the study of doping limits (r2SCAN, against HSE06's band edges) predicts that Cu3 Se4 V1 [P-43m] has a p-type dopability limit above the valence band edge of -0.66 eV and an n-type doping limit (E_CBM − EF) of 0.07 eV.
r2SCAN+rVV10 gives the (10-1) surface of CsW2ReTe3 [P21/m] a surface energy σ of 0.27 J/m2.
r²SCAN gives Sc7Ti3B12N3Cl [P3m1] a K0 of 193 GPa.
r2SCANh gives Cd7 Cu16 Pt1 S24 Si8 Te8 [Cm] a density of 4.98 g/cm^3 and an energy above the lowest-energy combination of other phases of 76 meV/atom.